Calculated properties

## Al2S3 in C2/m
r²SCAN-L results
energy difference ΔE with respect to the I41md phase: 8.66 meV per atom